Calculated properties

Within r2SCAN, neutral V(As) (next to 2 Ga and 2 In) in AlGa2InAs4 [No. 115] (64-atom cell) is found to have an average outward relaxation of the first-neighbor shell around the defect of -0.207 Å and a maximum displacement of a host atom from its unrelaxed position of 0.560 Å.
Within r2SCAN+rVV10, neutral W(Mo) (site 2 of 3) in Mo3WSe2Te6 [No. 6] (24-atom cell) is found to have an average outward relaxation of the first-neighbor shell around the defect of -0.001 Å and a maximum displacement of a host atom from its unrelaxed position of 0.008 Å.
Within r2SCAN, a neutral Ge-on-Si antisite (site 1 of 7) in GeSi7 [Pm] (32-atom cell) is found to have an average outward relaxation of the first-neighbor shell around the defect of 0.035 Å and a maximum displacement of a host atom from its unrelaxed position of 0.037 Å.
Neutral V(Mg) in orthorhombic MgGeN2 [No. 33] (32-atom cell) was studied in LDA, where its average outward relaxation of the first-neighbor shell around the defect equals 0.169 Å and its maximum displacement of a host atom from its unrelaxed position equals 0.249 Å.
Neutral Ru(La) in C15 Ru2La (24-atom cell) was studied in LDA, where its average outward relaxation of the first-neighbor shell around the defect equals -0.134 Å and its maximum displacement of a host atom from its unrelaxed position equals 0.186 Å.
Within PBEsol, neutral Br(Cl) (site 1 of 3) in Na6Cl5Br [No. 12] (36-atom cell) is found to have an average outward relaxation of the first-neighbor shell around the defect of 0.070 Å and a maximum displacement of a host atom from its unrelaxed position of 0.074 Å.
Within PBE, neutral Zr(Hg) in HgCuZr4 [No. 123] (24-atom cell) is found to have an average outward relaxation of the first-neighbor shell around the defect of -0.004 Å and a maximum displacement of a host atom from its unrelaxed position of 0.045 Å.
A neutral Ge vacancy (next to 3 Si and 1 Sn) in Sn2GeSi [P3m1] (32-atom cell) was studied in r2SCAN, where its average outward relaxation of the first-neighbor shell around the defect equals -0.512 Å and its maximum displacement of a host atom from its unrelaxed position equals 2.046 Å.
Neutral V(Bi) in BiSrBaCl [No. 123] (32-atom cell) was studied in PBEsol, where its average outward relaxation of the first-neighbor shell around the defect equals -0.006 Å and its maximum displacement of a host atom from its unrelaxed position equals 0.048 Å.
A neutral Zn-on-Mg antisite in MgZnO2 [P3m1] (under -1.5% of biaxial strain in the (0001) plane, 36-atom cell) was studied in PBEsol, where its average outward relaxation of the first-neighbor shell around the defect equals 0.011 Å and its maximum displacement of a host atom from its unrelaxed position equals 0.019 Å.
Within rev-vdW-DF2, neutral V(Se) (next to 3 Nb) in WNbSe2Te2 [No. 156] (24-atom cell) is found to have an average outward relaxation of the first-neighbor shell around the defect of 0.229 Å and a maximum displacement of a host atom from its unrelaxed position of 0.357 Å.
Within PBE+D3(BJ), neutral S(W) (site 3 of 3) in W2S3Te [No. 44] (24-atom cell) is found to have an average outward relaxation of the first-neighbor shell around the defect of 0.035 Å and a maximum displacement of a host atom from its unrelaxed position of 0.097 Å.